First-principles data

gaseous As(NEt2)2(OH), name: bis(diethylamino)(hydroxy)arsine | G0W0@ωB97X-D3(BJ)//ωB97X-D3(BJ) | ionization energy of occupied level 13, counted from the highest, degenerate levels grouped 14.4 eV | ionization energy of occupied level 14, counted from the highest, degenerate levels grouped 14.5 eV | ionization energy of occupied level 15, counted from the highest, degenerate levels grouped 14.7 eV | ionization energy of occupied level 16, counted from the highest, degenerate levels grouped 15.3 eV | ionization energy of occupied level 17, counted from the highest, degenerate levels grouped 15.9 eV | ionization energy of occupied level 18, counted from the highest, degenerate levels grouped 16.6 eV